amorphous GeO$_{2}$ network, reaction Ge-O + HCl → Ge-Cl + H-O of one molecule with one Ge-O bond, at one 1.74 Å bond picked as typical, with the attacked Ge bonded to 4 O, and the leaving O to 2 Ge at an angle of 127° to the bond, with the molecule beside it, before it reacts; r2SCAN+rVV10 (remark: a learned potential made the glass); Bader charge on Ge at the site of attack 2.51 e; Bader charge on the leaving O atom -1.25 e; QTAIM charge of the molecule's Cl atom -0.34 e; atoms-in-molecules (AIM) net charge of the transferred hydrogen 0.34 e
h-BN in P63/mmc, Al on B's site next to B on N's site, at the measured lattice, charge +3, spin 1/2, about Cs symmetry, nucleus: N with 4 B at 1.54 to 1.57 Å, 1.57 Å from the atom with the most spin; HSE06; smallest-magnitude principal value of the ¹⁴N hyperfine tensor 2.76 MHz; intermediate-magnitude principal value of the ¹⁴N hyperfine tensor 3.06 MHz; principal ¹⁴N hyperfine coupling constant of largest magnitude 7.91 MHz; core contribution to A$_{iso}$(¹⁴N) -0.66 MHz
β-phase Si$_{3}$N$_{4}$ (0001) surface functionalized with OH at 6.0 groups/nm² and NH at 6.0 groups/nm², etch step (*N)2(*NH)Si(OH) + HF(g) + HF(g) → (*N)(*NH)SiF(OH) + *NH + HF(g) (HF breaking the Si-N back bond (to *N), with a second HF as the proton's relay), 1.50 nm² cell; r2SCAN+rVV10 (remark: the saddle may be that of another motion; the surface is metastable, as it has a lower form); barrier ZPE correction (referenced to the adsorbed initial state) 0.04 eV; ΔE$_{ZPE}$ of the transition state vs. separated reactants 0.19 eV
bare cubic TaN(100), distorted, surface N atom (bonded to 5 Ta, and to Si of the adsorbate; 0.7 Å below the adsorbate-free surface's top heavy atom) beside intact adsorbed SiF4, coverage 0.65 per nm²; PBEsol ΔSCF on r2SCAN+rVV10 geometries (remark: its lab check passed, but had no case like this; the thin slab distorts; the surface is metastable, as it has a lower form; partly dissociated, with a bond stretched by over 18%; the slab is probably too thin, so it may be 0.4 eV off); BE(N 1s) relative to the Fermi edge with single-line experimental calibration 397.61 eV; N 1s binding energy shift relative to the substrate peak -1.03 eV
CF2 adsorbed on hydroxylated monoclinic ZrO2(-111), with 2.3 terminal OH, 2.3 bridging OH and 2.3 H2O per nm², coverage 0.75 per nm², intact; r2SCAN+rVV10 (remark: at best metastable, as a reacted form is lower in r2SCAN+rVV10; a bond of the surface opens); net QTAIM charge of the adsorbate -0.07 e; ΔE$_{vac}$ on adsorption 0.23 eV
Mo(110) with one threefold-site O atom per two top-layer Mo atoms (2×1 periodicity), surface O atom (bonded to 3 Mo, and to In of the adsorbate; 0.1 Å above the adsorbate-free surface's top heavy atom; one of 2 alike) beside the adsorbed product of the step InMe3 → InMe2* + Me*, coverage 0.89 per nm²; PBEsol ΔSCF on r2SCAN+rVV10 geometries (remark: its lab check passed, but had no case like this; the product may have lower forms); BE(O 1s) relative to the Fermi edge with single-line experimental calibration 530.82 eV
Al$_{3}$Ni$_{2}$ in P$\bar{3}$m1, (10$\bar{1}$0) cleavage, D513 structure, cut between atomic planes 1.16 Å apart, with Al outermost on one side and Ni and Al on the other; r²SCAN; unrelaxed separation energy at an opening displacement of 0.15 Å 0.111 J/m²; unrelaxed separation energy at an opening displacement of 0.3 Å 0.379 J/m²; unrelaxed separation energy at an opening displacement of 0.45 Å 0.731 J/m²; unrelaxed separation energy at an opening displacement of 0.6 Å 1.116 J/m²; unrelaxed separation energy at an opening displacement of 0.8 Å 1.631 J/m²; unrelaxed separation energy at an opening displacement of 1.05 Å 2.211 J/m²
pristine β-Ga$_{2}$O$_{3}$(010), C atom (in C4H12NSi; bonded to 3 H and N; 2.5 Å above the adsorbate-free surface's top heavy atom) of reacted SiMe2(NMe2)2 (split into C4H12NSi (on Ga and O) and C2H6N (on Ga)), coverage 0.73 per nm²; PBEsol ΔSCF on r2SCAN+rVV10 geometries (remark: not checked against measurements; the surface is metastable, as it has a lower form; other products may be lower); C 1s binding energy shift relative to C bonded to 3 H and one N in gas-phase SiMe2(NMe2)2 0.98 eV
bixbyite In$_{2}$O$_{3}$ in Ia$\bar{3}$, As replacing O (As$_\text{O}$), net spin 1 μB at charge +4 and 0 μB at charge +3; DD-r2SCAN (remark: it has rearranged away from the named sites; one charge is never the lowest (negative U)); (3+/4+) level relative to the valence band maximum 1.93 eV; (3+/4+) level's depth below the conduction band minimum 1.59 eV
the aqueous equilibrium [Sc(SO4)(H2O)5]⁺ + SO4²⁻ ⇌ [Sc(SO4)2(H2O)4]⁻ + H2O, ligand, in any protonation state: sulfate; ωB97M-V/SMD//B3LYP-D4 with 12 explicit outer waters (remark: this method missed its lab check; the method's mean absolute error on like measurements is 2.5 log units); binding constant expressed as log10 K at 25 °C 3.4; ΔG° of reaction at 25 °C -19.5 kJ/mol
clean NiSi(010) slab (Miller indices referred to the Pnma cell with b shortest), N atom (bonded to 2 C and Si) of intact adsorbed SiH2(NEt2)2, coverage 0.44 per nm²; r2SCAN+rVV10 (remark: the thin slab distorts; the surface is metastable, as it has a lower form); bonded N–C distance 1.47 Å; bonded N–Si distance 1.70 Å; height relative to the topmost heavy atom of the surface before adsorption 3.5 Å
B1 MgO, N replacing O next to Ti replacing Mg (N$_\text{O}$–Ti$_\text{Mg}$), charge +2, spin 1/2, about C2v symmetry, nucleus: Mg with 5 O at 2.06 to 2.10 Å and 1 N at 2.25 Å, 2.25 Å from the atom with the most spin; DD-PBE0 on HSE06 geometries; ²⁵Mg NQCC 1.41 MHz; ∫(ρ↑ − ρ↓) dV over the atom's Voronoi cell -0.003 electrons
silicon (111) with a full monolayer of OH, one on each top-layer atom, etch step (*Si)3Si(OH) + HCl(g) → (*Si)2SiCl(OH) + *SiH (HCl breaking the Si-Si back bond), 1.15 nm² cell; HSE06-D3(BJ)//r2SCAN+rVV10 (remark: r2SCAN+rVV10 missed its lab check on barriers; a higher saddle may lie on the way; a lower path may exist; the saddle covers only a later part of the step); activation energy E$_{a}$ with respect to the adsorbed reactant state 1.62 eV; ΔE‡ measured from the separated reactants 1.09 eV
amorphous GaZnO_x (Ga/Zn = 5/1), Ga atom (bonded to 5 O; 3.19 Å from the defect) at an O vacancy with one H 2.4 Å away (charge -1; as H on metal; the missing O was bonded to 3 Ga; the metals nearest to the vacant site are Ga at 1.5 Å, Ga at 1.7 Å, Ga at 2.1 Å, Ga at 3.1 Å and Zn at 3.4 Å); LAK on r2SCAN geometries (remark: such values missed their lab check; a learned potential made the glass; metals trap two of the electrons); ⁷¹Ga quadrupolar coupling constant C_Q -14.5 MHz
gas-phase protolysis TiCpCl3 + HBr → TiCpBrCl2 + HCl; r2SCAN-D4//ωB97X-D3(BJ) (remark: the same calculation in ωB97M-V missed its lab check on transition metals' reaction enthalpies); heat of reaction ΔH at 298 K -0.8 kJ/mol
Si vacancy with added 3 H near the interface of pseudomorphic Si0.5Ge0.5 on Si(001), 3.4 Å into the Si from interface 1; HISS (remark: one site in one model; the defect moves or rebonds away from this site; not checked against measurements); passivation reaction energy relative to H$_{2}$ molecules, with the Fermi level at Si$_{0.5}$Ge$_{0.5}$ midgap (negative if exothermic) -2.84 eV
monoclinic HfO$_{2}$, Ca replacing Hf next to Ti replacing Hf (Ca$_\text{Hf}$–Ti$_\text{Hf}$), charge -1, spin 1/2, about C1 symmetry; HSE06 (remark: this charge is never the stable one); total spin-up minus spin-down population of the Ca atoms 0.01 electrons; total spin-up minus spin-down population of the Hf atoms -0.02 electrons; total spin-up minus spin-down population of the O atoms 1.04 electrons; total spin-up minus spin-down population of the Ti atoms -0.02 electrons
AuAl2 in Fm-3m, Cu on Au's site; PBEsol on r2SCAN geometries (remark: not checked against measurements); solution energy of Cu relative to bulk Cu and bulk Au 0.90 eV
amorphous In-Ga-Zn oxide (In:Ga:Zn = 2:1:3), Zn atom (bonded to 4 O at 1.90 to 2.03 Å), defect-free, quenched sample 3; r²SCAN (remark: such values missed their lab check; a learned potential made the glass); QCC C_Q for Zn-67 26.5 MHz; η$_{Q}$ 0.55
Al$_{2}$O$_{3}$/GaN(0001) stack, N atom (bonded to 2 N at 1.35 Å with an angle of 120°; 0.6 Å from the defect's centre; 3.6 Å into the GaN from the interface at the Ga face (0001) of GaN) at a Ga vacancy (charge +3; 3.4 Å into the GaN from the interface at the Ga face (0001) of GaN) in a stack; HSE06 (remark: one small model of the interface; the glass has partly ordered; includes a wider rearrangement of the stack; atoms move off their sites); ground-state intrinsic atomic orbital charge q$_{IAO}$ of N 0.11 e
zinc-blende GaSb, Si replacing Sb next to a H interstitial (Si$_\text{Sb}$–H$_\text{i}$), in its lowest form at each charge; DD-r2SCAN (remark: not checked against measurements); defect relaxation volume for q = 0 -2.5 Å3; rate of change of formation energy with (001) in-plane biaxial tensile strain at charge 0 10 meV/%; strain sensitivity of the defect formation energy under [110] uniaxial tensile stress, signed minimum over orientations (q = 0) -5 meV/%; dE_f/dε for uniaxial stress ∥ [110] (ε > 0 in tension, q = 0, max. over orientations) 14 meV/%
pristine (110) facet of Ta, ordered monolayer of the alkyne C14H26 (R-C≡CH → RCC* + ½ H2, R = dodecyl), 4.35 molecules per nm², 1 per cell; r2SCAN+rVV10 on rev-vdW-DF2 geometries (remark: this kind of calculation missed its lab check; such changes were mostly too negative); Φ$_{coated}$ − Φ$_{uncoated}$ -1.06 eV
isolated Ti adatom on Pd(100); RPBE (remark: the same calculation in r2SCAN+rVV10 missed its lab check on metal adatoms; the adatom is metastable, as it's lower once it enters or rearranges the surface; the program warned about an electronic state; the slab's magnetism may be an artefact); atomic adsorption energy with respect to the isolated atom (negative means binding) -6.397 eV
gas-phase ion-pair formation e⁻ + SeCl(NEt2) → Se(NEt2)⁺ + Cl⁻ + e⁻; CCSD(T)//ωB97X-D3(BJ) (remark: not checked against measurements); thermochemical reaction threshold ΔE(0 K) 6.39 eV